Calculated properties

Hf5MoN6 [No. 189]
functional: PET-OMat-S (machine-learned potential)
mean atomic volume: 11.4 Å^3/atom